Compound; Symmetry; Case; Functional; Remark; Result
Zr5ZnPb3; P63/mcm; (10-10) surface; DFT-r2SCAN; on (10−10), O next to Zr, H to Pb and Zr; "H₂O dissociation barrier relative to the adsorbed molecule at the r2SCAN level 0.47 eV; TS energy for H₂O bond scission calculated with the r2SCAN meta-GGA -0.455 eV"
tetragonal Hf₄ZrN₅ (hafnium zirconium nitride); I4/m, tetragonal; (001)-oriented surface; DFT-r2SCAN; on (001), O next to Hf, H to Hf and N; "H₂O dissociation barrier relative to the adsorbed molecule at the r2SCAN level 0.28 eV; TS energy for H₂O bond scission calculated with the r2SCAN meta-GGA -0.498 eV"
ZrMoN; P4/nmm; (001) surface; DFT-r2SCAN; on (001), O next to Zr, H to N and Zr; "H₂O dissociation barrier relative to the adsorbed molecule at the r2SCAN level 0.34 eV; TS energy for H₂O bond scission calculated with the r2SCAN meta-GGA -0.312 eV"
monoclinic Nb₂Cr₂C₃ (niobium chromium carbide); C2/m, monoclinic; (311̄)-oriented surface; DFT-r2SCAN; on (31−1), O next to Nb, H to Cr and Nb; "H₂O dissociation barrier relative to the adsorbed molecule at the r2SCAN level 0.61 eV; DFT-r2SCAN energy of side-by-side H₂O dissociation products -1.48 eV; TS energy for H₂O bond scission calculated with the r2SCAN meta-GGA -0.154 eV"